Calculated properties

According to transition-state theory on optB88-vdW//r2SCAN+rVV10, MoO2Cl2 adsorbed on a full inhibitor layer of (dimethylamino)trimethylsilane (bound by SiMe3(NMe2) → SiC3H9* + C2H6N*; 1.2 per nm²) on W(110) with a (2×1) array of threefold-coordinated O adatoms at a coverage of 0.5 ML (A = 1.70 nm² per cell) (remark: not checked against measurements; with estimated vibrations) has an activation energy for molecular desorption from the Arrhenius equation at 400 °C of 1.77 eV, a log10 of the molecular desorption rate constant in s⁻¹ at 250 °C of 1.2, a log10 of the molecular desorption rate constant in s⁻¹ at 400 °C of 5.0 and a log10 of the molecular desorption rate constant in s⁻¹ at 550 °C of 7.4.
According to optB88-vdW//r2SCAN+rVV10, the reaction [C2H4S2]H* + Ru(EtCp)2 → [C2H4S2]Ru(EtCp)* + EtCpH (Ru(EtCp)2 = bis(ethylcyclopentadienyl)ruthenium) at a full inhibitor layer of 1,2-ethanedithiol (bound by ethanedithiol → C2H5S2* + ½ H2; 6.1 per nm²), less one molecule per cell, on clean copper (111) surface (A = 1.48 nm² per cell) (remark: not checked against measurements; the reference layer relaxed to a lower form) has a reaction energy from the separated reactants to the adsorbed products of -0.76 eV and an E(separated products) − E(separated reactants) of 1.34 eV.